Simulation summary

CrBr₃, free-standing 2D crystal, both in-plane lattice constants changed by +0.5% / GGA-PBEsol / net magnetic moment: 0.8 μB/atom
FeNiB (space group Ima2) / GGA-PBEsol / net magnetic moment: 0.7 μB/atom
TiBiFe₂O₆ (space group R3), uniaxially strained by -1.5% along [0001] / GGA-PBE (remark: not the ground state) / net magnetic moment: 0.9 μB/atom
LuLaCrGa₆ (space group F4̄3m) / GGA-PBE / net magnetic moment: 0.2 μB/atom
Li₂CrO₂F (space group C2/m) / PBE+U / net magnetic moment: 0.0 μB/atom
CrAu₄ (space group I4/m), ferromagnetic configuration / WC / net magnetic moment: 0.8 μB/atom
AgTiCo₆C₂ (space group P4/mmm) / GGA-PBE / net magnetic moment: 0.2 μB/atom